| formula | case | functional | remark | result |
|---|---|---|---|---|
| low quartz (silicon(IV) oxide) | interstitial Cu (Cu_i), charge +1 | r²SCAN | such values missed their lab check | mean initial-state O 1s binding energy shift of 2 atoms at 1.9 Å from the defect centre, relative to the pristine crystal 2.13 eV; initial-state O 1s core-level binding-energy shift relative to the perfect crystal (single atom 2.5 Å from the defect center, lower value of the 2 inequivalent sites at that distance) 1.23 eV; initial-state O 1s core-level shift (CLS, binding-energy scale) from pristine bulk for one atom in the shell 2.5 Å from the defect center, higher in value of the shell's 2 site classes 1.30 eV; O 1s initial-state CLS (binding-energy scale, perfect-crystal reference) of one atom at a distance of 2.6 Å from the defect centre 1.15 eV; O 1s initial-state CLS (binding-energy scale, perfect-crystal reference) of one atom at a distance of 2.7 Å from the defect centre 1.19 eV; O 1s initial-state CLS (binding-energy scale, perfect-crystal reference) of one atom at a distance of 3.3 Å from the defect centre 0.86 eV |
| otherwise H-covered Si(111) | gain peak (mostly the symmetric Ge-H stretch of GeH3 bonded to Si) in the infrared difference spectrum (after less before, reacting groups only, field normal to the surface, 20 cm-1 line width) of the step GeH4(g) → GeH3* + H* (at two neighbouring top atoms (bare Si and bare Si)), 1.2 nm² cell | r2SCAN+rVV10 | the product may have lower forms | ν̃_harm 2121 1/cm |
| free-standing hexagonal BN monolayer with one N atom replaced by Cu | - | r2SCAN+rVV10 + spin-orbit coupling | the conduction band edge is a weakly bound state; such values missed their lab check | trap depth E_c − E_t (+1/+2) 6.43 eV; donor ionization energy (0/+1) 4.04 eV; trap depth E_c − E_t (−1/0) 0.78 eV |
| N_O substitution in the Ti3AlC(001)/amorphous HfO2/Ti3AlC(001) sandwich | 1.6 Å from the electrode's outer plane at interface 1, at a site bonded to 1 Al + 2 Hf, 7.2×10¹³ per cm² | LAK | one site in one model; not checked against measurements | formation energy at the metal gate Fermi level, chemical potentials from N2 and O2 molecules 2.98 eV |
| aqueous equilibrium [Ce(H2O)8]³⁺ + Br⁻ ⇌ [CeBr(H2O)8]²⁺ | - | LC-ωPBE-D3(BJ)/SMD//B3LYP-D4 with no outer waters | the same calculation in ωB97M-V/SMD missed its lab check; the method's mean absolute error on like measurements is 8.8 log units | lg K for complex formation at 25 °C 2.4 |
| decomposition of adsorbed COH to adsorbed OH and adsorbed atomic carbon on N/Ti-terminated TiN(100) | - | RPBE//rev-vdW-DF2 | not checked against measurements | reaction energy relative to isolated adsorbed species, without coadsorbate interactions -0.69 eV |
| aqueous reaction Si(OH)F2-OH + H3O⁺ (acid hydrolysis of the Si-O bond) | 3 further explicit waters, etchant at 1 mol/L, associative path | DLPNO-CCSD(T)/CBS//B3LYP-D4 plus ωB97M-V/SMD solvation | this method missed its lab check; probably too high, as the hydronium must stay beside the bond | ΔG‡ at 25 °C (maximum rise in G from the reactants or any prior minimum) 63.5 kJ mol⁻¹; lg(k/s⁻¹) per bond from Eyring theory at 25 °C and c(etchant) = 1 mol/L 1.7 |
| ligand-exchange pathway from WF6 + SiH2I2 to WF5I + SiH2FI in the gas phase | - | PW6B95-D3(BJ)//ωB97X-D3(BJ) | not checked against measurements | activation enthalpy at 298 K relative to the separated reactants on the singlet surface 110.1 kJ mol⁻¹ |
| amorphous In-Ga-Zn-O (In:Ga:Zn = 4:2:3) | In atom (bonded to 5 O; to 6 O without the defect; 2.44 Å from the defect) at an O vacancy (charge +2; the missing O was bonded to 2 In and 1 Zn; nearest metals Zn at 2.0 Å, In at 2.4 Å, In at 2.6 Å, In at 3.1 Å and Zn at 3.1 Å) | HSE06 on r2SCAN geometries | such values missed their lab check, which had only other elements; a learned potential made the glass | ¹¹⁵In C_Q -127 MHz |
| diamond (carbon) | substitutional Al dopant paired with a substitutional As dopant (Al_C–As_C), in its lowest form at each charge | HSE06 | the pair may not be bound | trap level E_t − E_v (+1/+2) 0.52 eV; shift per unit pressure of the (+2/+1) defect level measured from the valence band edge, E_T − E_V 8 meV/GPa; linear pressure coefficient of E_CBM − ε(+2/+1) -3 meV/GPa |
| Mg/Ta co-substituted wurtzite AlN with cation-site fractions of 25% Mg and 12.5% Ta | (0001) film at +3% biaxial strain, one quasi-random Al30Mg12Ta6N48 cell | r2SCAN+rVV10 | - | average Z*_Born(Al) for directions perpendicular to c 2.65 e; average Born effective charge of Al along the c axis 2.82 e; average Z*_Born(Ta) for directions perpendicular to c 3.74 e; average Born effective charge of Ta along the c axis 4.74 e; average Z*_Born(Mg) for directions perpendicular to c 1.82 e; average Born effective charge of Mg along the c axis 2.06 e |
| H3O⁺-assisted hydrolysis of Zr(OH)2F–OZr(OH)3 (a cluster mimicking ZrO2) at the Zr–O bond in water | 3 further explicit waters, etchant at 1 mol/L, hydrolysis | ωB97M-V/SMD//B3LYP-D4 | this method missed its lab check; includes the metal's uptake of water; the metal may hold too few waters; forms with a further bridge, which can be much lower, were left out | free energy of the pre-reaction complex with respect to the isolated reactants at 25 °C -118.0 kJ mol⁻¹; G(TS) − ΣG(isolated reactants) for Zr–O bond cleavage at 25 °C -57.0 kJ mol⁻¹; ΔG of the product complex vs. separated reactants (25 °C) -81.2 kJ mol⁻¹ |